DFT results

formula & system & functional & remark & result \\
\hline
geminal-silanol-terminated α-quartz SiO$_{2}$(0001) (9.7 OH nm⁻²) & etch step (*O)2SiF2 + CF2(g) → (*O)SiF2-CF2-*O (CF2 inserting into the Si-O back bond), 1.44 nm² surface cell & HSE06-D3(BJ)//r2SCAN+rVV10 with a ωB97M-V cluster correction & not checked against measurements & pre-reaction adsorption energy (negative = favorable) -0.44 eV; product energy relative to the separated reactants -0.06 eV \\
clean Ge(001)-2×1 & reaction C2H4(g) → C2H4* (addition to dangling bonds; one C atom bonds to each site) at neighbouring atoms of two dimers in one row (bare Ge and bare Ge), 2.56 nm² cell & HSE06-D3(BJ)//r2SCAN+rVV10 & not checked against measurements & adsorption energy prior to reaction, negative for binding -0.73 eV; reaction energy from separated reactants to product -1.16 eV \\